Simulation summary

thermal atomic layer deposition of ruthenium from (p-cymene)(1,3-cyclohexadiene)ruthenium and N2O on the Ru(0001) surface, doses: 10 Pa for 2 s then 100 Pa for 10 s, with 5 s purges, chd: 1,3-cyclohexadiene, cymene: p-cymene by a mean-field microkinetic model on r2SCAN+rVV10//rev-vdW-DF2 (worse than guessing on published processes) (remark: this model missed its lab check; the model has no sink for the precursor's carbon, so any that stays limits growth; self-limited growth, with solid C favoured) => net per-cycle Ru growth at 300 °C 0.15 atoms/nm²